{"compound": "surface reaction MoOCl4_ads → MoOCl3_ads + Cl_ads on Mo(110) with 3.6 × 10¹⁴ cm⁻² of preadsorbed C2H5", "system": "1.12 nm² cell", "method": "harmonic transition-state theory on r2SCAN+rVV10//rev-vdW-DF2", "remark": "the same calculation in rev-vdW-DF2 missed its lab check on clean surfaces' barriers; the layer rearranges into a higher form than its reference, and a lower one may exist; may be too fast, as any rise to the separated fragments isn't counted", "log₁₀ of the reaction probability per gas-surface collision at 300 °C, without blocking by the layer": 0.0}
{"compound": "reaction Rh(EtCp)(chd)* → Rh(cyclo[C(CHCH3)CHCHCHCH])(chd)* + H* on Rh(111) precovered with 10.2 H per nm²", "system": "1.57 nm² cell, chd: 1,3-cyclohexadiene", "method": "harmonic transition-state theory on rev-vdW-DF2", "remark": "this method missed its lab check on clean surfaces' barriers; any barrier to entering the layer is left out; may be too fast, as any rise to the separated fragments isn't counted", "log₁₀ of the reaction probability per gas-surface collision at 300 °C, without blocking by the layer": 0.0}
{"compound": "reaction Ru(cymene)(chd)* → Ru(cyclo[C(CH(CH3)2)CHCHC(CH2)CHCH])(chd)* + H* on Ru(0001) precovered with 3.8 NH per nm²", "system": "1.59 nm² cell, chd: 1,3-cyclohexadiene, cymene: p-cymene", "method": "harmonic transition-state theory on r2SCAN+rVV10//rev-vdW-DF2", "remark": "the same calculation in rev-vdW-DF2 missed its lab check on clean surfaces' barriers; any barrier to entering the layer is left out; may be too fast, as any rise to the separated fragments isn't counted", "log₁₀ of the reaction probability per gas-surface collision at 300 °C, without blocking by the layer": 0.0}